Simulation summary

Be (P63/mmc), in shear on (0001) along [2-1-10], other stresses relaxed / r2SCAN / strain perpendicular to the slip plane at a shear strain of 17.5%: 2.1 % / strain perpendicular to the slip plane at a shear strain of 19.2%: 2.4 % / strain perpendicular to the slip plane at a shear strain of 21%: 2.8 %
freestanding ZrO2 membrane with (111) faces and 6 cation layers, derived from the polar oIII polymorph (Pca2_1), polar axis c, with 1 × (OH⁻ added on the positive face and H⁺ added on the negative face), doped with 1 Si for Zr per 46 Å² cell, dopants in the middle layers / r2SCAN+rVV10 (remark: not checked against measurements; sensitive to the arrangement of H; the k-mesh can miss a band edge) / IP of the P+ surface: 6.54 eV / IP on the negative side of the polarization: 5.78 eV / E_ea (positively polarised face): 2.64 eV / electron affinity (EA) on the face with negative polarisation charge: 1.87 eV / theoretical electronic band gap (counting any surface states): 3.91 eV
gas-phase protolysis Ta((CH3)3CN)(N(CH3)2)3 + (CH3)3CNH2 → Ta((CH3)3CNH)((CH3)3CN)(N(CH3)2)2 + HN(CH3)2 / transition-state theory with Eckart tunneling on ωB97M-V//ωB97X-D3(BJ) (remark: this method missed its lab check on rates) / log10 of the high-pressure-limit rate constant (cm³ molecule⁻¹ s⁻¹) at 100 °C: -17.8 / log10 of the high-pressure-limit rate constant (cm³ molecule⁻¹ s⁻¹) at 200 °C: -17.5 / log10 of the high-pressure-limit rate constant (cm³ molecule⁻¹ s⁻¹) at 300 °C: -17.3 / log10 of the high-pressure-limit rate constant (cm³ molecule⁻¹ s⁻¹) at 400 °C: -17.1
zinc blende indium phosphide, beryllium–selenium complex (Be_In–Se_P), charge 0, C3v symmetry, local vibrational mode: the 4th highest of 4, 2-fold degenerate, in a phonon gap / r2SCAN (remark: its lab check passed, but had no case like this) / harmonic vibrational frequency: 247 cm^-1
near-interface V_O plus H for Al2O3 on As-terminated In0.5Ga0.5As(001), 1.0 Å into the amorphous Al2O3 from interface 1, the upper (001) face of In0.5Ga0.5As terminated in arsenic, against Al2O3 / HISS (remark: one site in one model; the same calculation in HSE06 missed its lab check) / (+1/-1) charge transition level above the VBM of In0.5Ga0.5As: 0.63 eV
amorphous InGaZnO4 of low density (5.24 g/cm³), O atom (bonded to 1 In, 2 Ga and 1 Zn; to 1 In, 1 Ga and 1 Zn without the defect; 3.36 Å from the defect) at an O vacancy with one H 3.1 Å away (charge -1; as H on metal; the missing O was bonded to 1 In, 2 Ga and 1 Zn; the metals nearest to the vacant site are Zn at 1.6 Å, In at 2.0 Å, Ga at 2.3 Å, In at 3.2 Å and Ga at 3.4 Å) / r2SCAN (remark: not checked against measurements; a learned potential made the glass; it may ionize in a larger cell; metals trap two of the electrons, and in HSE06 such forms are almost never as stable as charge +1; without the cell's charged background, about 0.2 eV higher per unit of positive charge; with the core hole its sign may differ) / initial-state O 1s core-level shift (CLS) from the mean O binding energy in the defect-free film: -0.07 eV / O 1s binding energy shift in the initial-state approximation, relative to the same atom without the defect: 0.61 eV
HZO (HfZrO4) (Pc), carbon–tantalum complex (C_O–Ta_Hf), polar orthorhombic phase, Hf and Zr in alternate (001) planes, charge 0, spin 1/2, on the O site with 2 Hf and 1 Zr at a mean 2.11 Å, about C1 symmetry, nucleus: Zr with 6 O at 2.04 to 2.30 Å and 1 C at 2.26 Å, 2.26 Å from the atom with the most spin / HSE06 (remark: not checked against measurements; this charge is never the stable one; the sign means little, as η is near 1) / e²qQ/h (⁹¹Zr): 15.7 MHz / η_EFG: 0.93
reaction Si3H8* → SiH3SiH2* + SiH3* on Si-terminated tetragonal WSi2(112) precovered with 14.5 Si per nm², slab cell with a surface area of 1.24 nm² / harmonic transition-state theory on RPBE//rev-vdW-DF2 (remark: an adsorbed state may be short-lived; the surface itself rearranges; the layer rearranges into a lower form than its reference; the search may have missed a lower arrangement of the layer) / log10 k_b (s⁻¹ per site, unit coverages) at 300 °C: -10.6
Ge(110) with a monolayer of H (one on each outermost Ge atom), etch step (*Ge)(*GeH)Ge(OH)2 + H2O(g) + NH3(g) → (*Ge)Ge(OH)3 + *GeH2 + NH3(g) (H2O breaking the Ge-Ge chain bond, with NH3 as the proton's relay; once the site has reacted with 1 H2O), A_cell = 1.36 nm² / transition-state theory on rev-vdW-DF2//r2SCAN+rVV10 (remark: r2SCAN+rVV10 missed its lab check on barriers) / base-10 logarithm of the first-order rate constant in s⁻¹ for reaction of the adsorbed reactant at 25 °C: -12.2 / base-10 logarithm of the first-order rate constant in s⁻¹ for reaction of the adsorbed reactant at 250 °C: -1.8 / base-10 logarithm of the first-order rate constant in s⁻¹ for reaction of the adsorbed reactant at 600 °C: 3.8
tetragonal (P42/nmc) Hf0.5Zr0.5O2:Sr with Sr at a cation-site fraction of 6.25% and compensating V_O at an O-site fraction of 3.12%, film constrained in plane to the (001) net of the polar phase, biaxially strained by +2%, own lowest-energy orientation, alloy modeled by one Hf15Zr15Sr2O62 SQS / r2SCAN+rVV10 (remark: the tetragonal cell is distorted, and is tetragonal only on average) / mean Bader charge on Sr atoms: 1.61 e / mean Bader charge on Hf atoms: 2.72 e / mean Bader charge on Zr atoms: 2.69 e / mean Bader charge on O atoms: -1.36 e
Si–As bond breaking in the As-doped Si model cluster SiH2(OH)–AsH2 by NH2O⁻ in water, 3 extra explicit H2O, [etchant] = 1 M, associative pathway / LC-ωPBE-D3(BJ)/SMD//B3LYP-D4 (remark: this method missed its lab check; the change with temperature is unreliable) / common logarithm of the transition-state theory (TST) rate per bond per second in 1 molar etchant at 80 °C: 7.7
reaction Ni(CH3CH(CH3)NCHCHNC(CH3)CH3)(iPr-dad)* → Ni(iPr-dad)* + CH3CH(CH3)NCHCHNC(CH3)CH3* on Al-terminated Ni2Al3(10-11), iPr-dad: 1,4-diisopropyl-1,4-diazabutadiene / harmonic transition-state theory on rev-vdW-DF2 (remark: this method missed its lab check on barriers; no saddle, as the path falls straight to the products; a reactant or product has no intact minimum) / log10 k_b (s⁻¹ per site, unit coverages) at 300 °C: 2.5
GaEt3 adsorbed on bare MgO(100), coverage 0.71 per nm², intact / RPBE-D3//r2SCAN+rVV10 (remark: not checked against measurements) / adsorption energy (negative if bound): -1.57 eV
Si-terminated IrSi(011) (axes b < a < c) with 2.5 Cl per nm² preadsorbed plus adsorbed atomic H, slab cell with a surface area of 1.57 nm² / r2SCAN+rVV10//rev-vdW-DF2 (remark: the same calculation in rev-vdW-DF2 missed its lab check on clean surfaces) / formation energy relative to H2(g): -0.65 eV / adsorption energy difference from the bare surface (positive if weaker): -0.12 eV
reaction Hf(MeCp)N* + H* → HfN* + MeCpH* on Hf/N-terminated HfN(100), MeCpH: 1-methylcyclopentadiene / rev-vdW-DF2 (remark: this method puts whole depositions too far uphill) / reaction energy with each species adsorbed separately: 1.20 eV
gaseous MoCl3Br2, name: dibromotrichloromolybdenum / binary-encounter-Bethe (BEB) theory on G0W0 levels//ωB97X-D3(BJ) (remark: not checked against measurements) / total electron-impact ionization cross section at 10 eV: 0.0373 Å² / total electron-impact ionization cross section at 12 eV: 0.934 Å² / total electron-impact ionization cross section at 15 eV: 4.35 Å² / total electron-impact ionization cross section at 20 eV: 10.5 Å² / total electron-impact ionization cross section at 30 eV: 17.9 Å² / total electron-impact ionization cross section at 50 eV: 23.1 Å²